We ran optB88-vdW//rev-vdW-DF2 on the reaction Ru(cymene)(chd)* + O* → Ru(cyclo[C(CH(CH3)2)CHCHC(CH2)CHCH])(chd)* + OH* on Ru(0001) precovered with 7.5 O per nm² (1.59 nm² cell, chd: 1,3-cyclohexadiene, cymene: p-cymene) (remark: the same calculation in rev-vdW-DF2 missed its lab check on clean surfaces' barriers; it binds differently on the clean surface; the clean surface's cell may differ in width) and found that its transition-state destabilization relative to the clean surface, both energies referenced to the gas (positive = less stable) is 1.11 eV.